At the r2SCAN+rVV10 level, triclinic C₂₂H₄₀N₆NiO₂ (P1̄, No. 2) shows a first-neighbor distance r(N–H) of 1.02 angstrom, a first-neighbor distance r(H–C) of 1.09 angstrom, a first-neighbor distance r(N–C) of 1.19 angstrom, a first-neighbor distance r(C–O) of 1.21 angstrom and a first-neighbor distance r(N–Ni) of 2.07 angstrom.